First-principles data

Formula & Space group & Case & Theory & Average distance from each atom to its closest neighbor [angstrom] & ⟨d⟩ from the Ga site to its 8 NNs [angstrom] \\
\hline
Ga$_3$CdZn$_2$Sr$_3$Ba$_3$ & Imm2 & on the lattice of Ba3Sr3Zn2CdSn3 & r2SCAN meta-GGA & 3.534 & 3.557 \\